Computed values

When Zr-substituted perovskite SrTiO<sub>3</sub> (7 Zr on Ti sites per 8 formula units) (single-domain crystal at 0 K modeled by one zero-stress SQS, strain held fixed, space group P-1, pseudocubic lattice constants a ≤ b ≤ c) is calculated with PBEsol (remark: the same calculation in r2SCAN+rVV10 missed its lab check; omits the quantum motion that keeps real SrTiO3 non-polar), the lowest principal static permittivity is 66.8, the middle principal static permittivity is 74.0 and the highest principal static permittivity is 105. When perovskite SrTiO3 with 1 Mg for Ti and 2 Ta for Ti in 8 formula units (lowest arrangement found, stress-free, space group P1, pseudocubic axes a ≤ b ≤ c, single domain at 0 K and fixed strain) is calculated with r²SCAN+rVV10 with PBEsol's Born charges and ε∞ (remark: this method missed its lab check; a very soft mode makes the permittivity uncertain along one axis; the cell is polar, so this may be a frozen ferroelectric's response; its symmetry isn't settled; omits the quantum motion that keeps real SrTiO3 non-polar), the lowest principal static permittivity is 56.1, the middle principal static permittivity is 338 and the highest principal static permittivity is 397. We ran r²SCAN+rVV10 with PBEsol's Born charges and ε∞ on Ge-substituted anatase TiO<sub>2</sub> (3 Ge on Ti sites per 8 formula units) (single stress-free SQS cell, P2, axes as in undistorted anatase, a ≤ b, mechanically clamped monodomain at 0 K) (remark: this method missed its lab check) and found that its lowest principal static permittivity is 18.7, its middle principal static permittivity is 24.8 and its highest principal static permittivity is 29.6. We ran PBEsol on Er-doped rutile TiO<sub>2</sub> with 2 Er replacing Ti and 1 O vacancy per 12 formula units (lowest arrangement found, stress-free, space group Pm, the ideal rutile cell's axes a ≤ b, single domain at 0 K and fixed strain) (remark: the same calculation in r2SCAN+rVV10 missed its lab check; the rutile cell can't hold a distortion that may lower it; a very soft mode makes the permittivity uncertain along one axis; functionals disagree on whether it's polar; the cell is polar, so this may be a frozen ferroelectric's response; its symmetry isn't settled; undoped rutile TiO2 comes out much too soft) and found that its lowest principal static permittivity is 23.1, its middle principal static permittivity is 50.5 and its highest principal static permittivity is 131. We ran r²SCAN+rVV10 with PBEsol's Born charges and ε∞ on TiO<sub>2</sub> (rutile) ((110) film strained 50% of the way to the lattice of RuO2, space group Cmm2, the ideal rutile cell's axes a ≤ b, single domain at 0 K and fixed strain) (remark: this method missed its lab check; functionals disagree on how polar it is; the cell is polar, so this may be a frozen ferroelectric's response; undoped rutile TiO2 comes out much too soft) and found that its lowest principal static permittivity is 212, its middle principal static permittivity is 411 and its highest principal static permittivity is 500. We ran PBEsol on Ba-substituted perovskite SrTiO<sub>3</sub> (1 Ba on Sr sites per 4 formula units) ((111) film at +2% biaxial strain, space group Pm, pseudocubic axes a ≤ b ≤ c, single domain at 0 K and fixed strain) (remark: the same calculation in r2SCAN+rVV10 missed its lab check; for one orientation of the dopants; the cell is polar, so this may be a frozen ferroelectric's response; omits the quantum motion that keeps real SrTiO3 non-polar) and found that its lowest principal static permittivity is 44.8, its middle principal static permittivity is 73.2 and its highest principal static permittivity is 129. We ran LDA on anatase TiO2 with 1 Gd for Ti and 1 Ta for Ti in 8 formula units (lowest arrangement found, stress-free, space group P1, the ideal anatase cell's axes a ≤ b, single domain at 0 K and fixed strain) (remark: the same calculation in r2SCAN+rVV10 missed its lab check; the cell is polar, so this may be a frozen ferroelectric's response) and found that its lowest principal static permittivity is 22.1, its middle principal static permittivity is 45.5 and its highest principal static permittivity is 91.3. When CaHfO<sub>3</sub> crystallized in a perovskite lattice ((111)-oriented film under -2% biaxial strain, space group P21/c, pseudocubic axes with a ≤ b ≤ c, single domain, 0 K, constant strain) is calculated with r²SCAN+rVV10 with PBEsol's Born charges and ε∞ (remark: not checked against measurements), the lowest principal static permittivity is 21.7, the middle principal static permittivity is 22.1 and the highest principal static permittivity is 30.8. When In-doped rutile TiO<sub>2</sub> with 2 In replacing Ti and 1 O vacancy per 8 formula units (stress-free orthorhombic cell (Imm2), most stable ordering examined, axes of the rutile prototype with a ≤ b, constant-strain values for one domain at 0 K) is calculated with r²SCAN+rVV10 with PBEsol's Born charges and ε∞ (remark: this method missed its lab check; undoped rutile TiO2 comes out much too soft), the lowest principal static permittivity is 15.2, the middle principal static permittivity is 32.8 and the highest principal static permittivity is 53.9. When anatase-type TiO<sub>2</sub> containing 2 oxygen vacancies and 2 Ti-site Ba for every 8 formula units (lowest-energy configuration found, relaxed to zero stress, space group P-1, parent anatase axes with a ≤ b, single domain at 0 K and constant strain) is calculated with LDA (remark: the same calculation in r2SCAN+rVV10 missed its lab check; the anatase cell is probably only metastable), the lowest principal static permittivity is 12.2, the middle principal static permittivity is 16.7 and the highest principal static permittivity is 17.4. We ran PBEsol on perovskite SrTiO3 with 1 Zr for Ti in 4 formula units ((110) film at -2% biaxial strain, space group P1, pseudocubic axes a ≤ b, single domain at 0 K and fixed strain) (remark: the same calculation in r2SCAN+rVV10 missed its lab check; for one orientation of the dopants; the cell is polar, so this may be a frozen ferroelectric's response; omits the quantum motion that keeps real SrTiO3 non-polar) and found that its lowest principal static permittivity is 65.3, its middle principal static permittivity is 94.1 and its highest principal static permittivity is 187. When Bi-doped rutile TiO<sub>2</sub> with 2 Bi replacing Ti and 1 O vacancy per 16 formula units (lowest-energy configuration found, relaxed at zero stress, space group Cm, ideal rutile axes a ≤ b, single domain, clamped, 0 K) is calculated with PBEsol (remark: the same calculation in r2SCAN+rVV10 missed its lab check; the rutile cell can't hold a distortion that may lower it; the cell is polar, so this may be a frozen ferroelectric's response; undoped rutile TiO2 comes out much too soft), the lowest principal static permittivity is 65.7, the middle principal static permittivity is 215 and the highest principal static permittivity is 250. We ran PBEsol on Ge-doped rutile TiO<sub>2</sub> (2 Ge replacing Ti in 8 formula units) (one quasi-random cell, stress-free, space group P1, the ideal rutile cell's axes a ≤ b, single domain at 0 K and fixed strain) (remark: the same calculation in r2SCAN+rVV10 missed its lab check; functionals disagree on whether it's polar; the cell is polar, so this may be a frozen ferroelectric's response; undoped rutile TiO2 comes out much too soft) and found that its lowest principal static permittivity is 73.6, its middle principal static permittivity is 172 and its highest principal static permittivity is 181. We ran PBEsol on RP-phase Sr<sub>3</sub>Ti<sub>2</sub>O<sub>7</sub> ((001) film at +3% biaxial strain, space group Cmc21, the ideal Ruddlesden-Popper cell's axes a ≤ b, single domain at 0 K and fixed strain) (remark: the same calculation in r2SCAN+rVV10 missed its lab check; the cell is polar, so this may be a frozen ferroelectric's response) and found that its lowest principal static permittivity is 22.1, its middle principal static permittivity is 41.3 and its highest principal static permittivity is 62.9. We ran LDA on B1 MgO ((111) film clamped to the lattice of NbN, space group R-3m, pseudocubic axes a ≤ b ≤ c, single domain at 0 K and fixed strain) (remark: not checked against measurements; r2SCAN+rVV10 misses the rise in permittivity seen in real (Be,Mg)O films) and found that its lowest principal static permittivity is 12.0, its middle principal static permittivity is 12.4 and its highest principal static permittivity is 12.4. When CaZrO<sub>3</sub> crystallized in a perovskite lattice ((110)-oriented film under -2% biaxial strain, Pnma phase, pseudocubic axes with a ≤ b, single domain, constant strain, T = 0 K) is calculated with LDA (remark: not checked against measurements), the lowest principal static permittivity is 26.8, the middle principal static permittivity is 28.0 and the highest principal static permittivity is 35.6. We ran PBEsol on rutile TiO2 with 2 Al for Ti and 1 O vacancy in 16 formula units (lowest arrangement found, (110) film strained 50% of the way to the lattice of IrO2, space group Cm, the ideal rutile cell's axes a ≤ b, single domain at 0 K and fixed strain) (remark: the same calculation in r2SCAN+rVV10 missed its lab check; the rutile cell can't hold a distortion that may lower it; for one orientation of the dopants; the cell is polar, so this may be a frozen ferroelectric's response; undoped rutile TiO2 comes out much too soft) and found that its lowest principal static permittivity is 66.5, its middle principal static permittivity is 79.5 and its highest principal static permittivity is 85.3. We ran PBEsol on a SrO/BaO superlattice (rock salt, (110) orientation) (2 and 1 cation planes in turn, stress-free, space group Immm, pseudocubic axes a ≤ b, single domain at 0 K and fixed strain) (remark: not checked against measurements) and found that its lowest principal static permittivity is 29.7, its middle principal static permittivity is 35.6 and its highest principal static permittivity is 44.6. When rutile TiO2 with 1 Si for Ti in 8 formula units ((101) film clamped to the lattice of RuO2, space group P-1, the ideal rutile cell's axes, single domain at 0 K and fixed strain) is calculated with PBEsol (remark: the same calculation in r2SCAN+rVV10 missed its lab check; undoped rutile TiO2 comes out much too soft), the lowest principal static permittivity is 75.9, the middle principal static permittivity is 96.1 and the highest principal static permittivity is 142. We ran PBEsol on Ga-doped rutile TiO<sub>2</sub> with 2 Ga replacing Ti and 1 O vacancy per 24 formula units (lowest arrangement found, stress-free, space group Amm2, the ideal rutile cell's axes a ≤ b, single domain at 0 K and fixed strain) (remark: the same calculation in r2SCAN+rVV10 missed its lab check; a very soft mode makes the permittivity uncertain along one axis; functionals disagree over twofold along one direction; its symmetry isn't settled; undoped rutile TiO2 comes out much too soft) and found that its lowest principal static permittivity is 170, its middle principal static permittivity is 207 and its lower bound on the highest principal static permittivity is 950. We ran r²SCAN+rVV10 with PBEsol's Born charges and ε∞ on Mg-doped rutile TiO<sub>2</sub> with 1 Mg replacing Ti and 1 O vacancy per 8 formula units (monodomain (001) epilayer, -2% biaxial strain, most stable arrangement identified, sp. gr. Cm, ideal rutile crystal axes a ≤ b, constant-strain conditions at 0 K) (remark: this method missed its lab check; the cell is polar, so this may be a frozen ferroelectric's response; undoped rutile TiO2 comes out much too soft) and found that its lowest principal static permittivity is 60.9, its middle principal static permittivity is 63.8 and its highest principal static permittivity is 85.8. We ran PBEsol on perovskite CaTiO<sub>3</sub>:Sc,Nb (1 Sc_Ti + 1 Nb_Ti per 8 f.u.) (most stable configuration found, fully relaxed, P1 symmetry, pseudocubic a ≤ b ≤ c, clamped single-domain values at 0 K) (remark: the same calculation in r2SCAN+rVV10 missed its lab check; the cell is polar, so this may be a frozen ferroelectric's response; r2SCAN+rVV10 overestimates undoped CaTiO3's permittivity) and found that its lowest principal static permittivity is 102, its middle principal static permittivity is 215 and its highest principal static permittivity is 319. We ran LDA on an anatase TiO<sub>2</sub> supercell of 8 formula units with 2 Ti replaced by Al and 1 O vacancy (lowest arrangement found, (101) film at -2% biaxial strain, space group P1, the ideal anatase cell's axes, single domain at 0 K and fixed strain) (remark: the same calculation in r2SCAN+rVV10 missed its lab check; the anatase cell is partly reconstructed; functionals give different space groups; for one orientation of the dopants) and found that its lowest principal static permittivity is 14.9, its middle principal static permittivity is 19.0 and its highest principal static permittivity is 22.3. When anatase-phase TiO<sub>2</sub> in which 2 Al and 2 Ta replace Ti atoms in a cell of 8 formula units (space group C222, lowest-energy configuration sampled, fully relaxed at zero pressure, a ≤ b in the parent anatase frame, single domain, strain held fixed, 0 K) is calculated with LDA (remark: the same calculation in r2SCAN+rVV10 missed its lab check), the lowest principal static permittivity is 19.3, the middle principal static permittivity is 27.5 and the highest principal static permittivity is 31.2. We ran PBEsol on a rutile TiO<sub>2</sub> supercell (8 formula units) with 1 Sc substituting for Ti and 1 F for O (stress-free orthorhombic cell (Imm2), most stable ordering examined, axes of the rutile prototype with a ≤ b, constant-strain values for one domain at 0 K) (remark: the same calculation in r2SCAN+rVV10 missed its lab check; undoped rutile TiO2 comes out much too soft) and found that its lowest principal static permittivity is 75.8, its middle principal static permittivity is 105 and its highest principal static permittivity is 161. We ran r²SCAN+rVV10 with PBEsol's Born charges and ε∞ on perovskite SrTiO3 with 1 Ce for Ti in 8 formula units (stress-free, space group R3, pseudocubic axes a ≤ b ≤ c, single domain at 0 K and fixed strain) (remark: this method missed its lab check; the cell is polar, so this may be a frozen ferroelectric's response; omits the quantum motion that keeps real SrTiO3 non-polar) and found that its lowest principal static permittivity is 41.8, its middle principal static permittivity is 55.8 and its highest principal static permittivity is 55.8. We ran r²SCAN+rVV10 with PBEsol's Born charges and ε∞ on a superlattice built from repeated rutile TiO<sub>2</sub>/HfO<sub>2</sub> (101) bilayers (1 and 1 cation planes in turn, stress-free, space group Pc, the ideal rutile cell's axes, single domain at 0 K and fixed strain) (remark: this method missed its lab check; the cell is polar, so this may be a frozen ferroelectric's response; undoped rutile TiO2 comes out much too soft) and found that its lowest principal static permittivity is 38.1, its middle principal static permittivity is 48.0 and its highest principal static permittivity is 48.3. We ran PBEsol on perovskite CaTiO3 with 1 N for O and 1 F for O in 8 formula units (lowest arrangement found, stress-free, space group P1, pseudocubic axes a ≤ b ≤ c, single domain at 0 K and fixed strain) (remark: the same calculation in r2SCAN+rVV10 missed its lab check; functionals disagree on how polar it is; the cell is polar, so this may be a frozen ferroelectric's response; r2SCAN+rVV10 overestimates undoped CaTiO3's permittivity) and found that its lowest principal static permittivity is 99.4, its middle principal static permittivity is 126 and its highest principal static permittivity is 177. We ran LDA on TiO<sub>2</sub> (rutile) ((110) film clamped to the lattice of IrO2, space group Cmm2, the ideal rutile cell's axes a ≤ b, single domain at 0 K and fixed strain) (remark: the same calculation in r2SCAN+rVV10 missed its lab check; the cell is polar, so this may be a frozen ferroelectric's response; undoped rutile TiO2 comes out much too soft) and found that its lowest principal static permittivity is 48.5, its middle principal static permittivity is 73.9 and its highest principal static permittivity is 85.9. When Al-doped rutile TiO<sub>2</sub> with 2 Al replacing Ti and 1 O vacancy per 12 formula units (one quasi-random cell, stress-free, space group P1, the ideal rutile cell's axes a ≤ b, single domain at 0 K and fixed strain) is calculated with r²SCAN+rVV10 with PBEsol's Born charges and ε∞ (remark: this method missed its lab check; the cell is polar, so this may be a frozen ferroelectric's response; undoped rutile TiO2 comes out much too soft), the lowest principal static permittivity is 78.7, the middle principal static permittivity is 135 and the highest principal static permittivity is 162. When rutile TiO<sub>2</sub>:Mg (1 Mg_Ti + 1 Mg_i per 8 f.u.) (stress-free P1 phase, most stable arrangement tested, ideal rutile frame with a ≤ b, single-domain state at fixed strain and 0 K) is calculated with PBEsol (remark: the same calculation in r2SCAN+rVV10 missed its lab check; undoped rutile TiO2 comes out much too soft), the lowest principal static permittivity is 12.7, the middle principal static permittivity is 46.7 and the highest principal static permittivity is 54.7. We ran r²SCAN+rVV10 with PBEsol's Born charges and ε∞ on TiO<sub>2</sub>:La,Ta (rutile, 1 La_Ti + 1 Ta_Ti in 16 f.u.) (stress-free P1 phase, most stable arrangement tested, ideal rutile frame with a ≤ b, single-domain state at fixed strain and 0 K) (remark: this method missed its lab check; the rutile cell is partly reconstructed; the rutile cell can't hold a distortion that may lower it; the cell is polar, so this may be a frozen ferroelectric's response; undoped rutile TiO2 comes out much too soft) and found that its lowest principal static permittivity is 60.4, its middle principal static permittivity is 149 and its highest principal static permittivity is 188.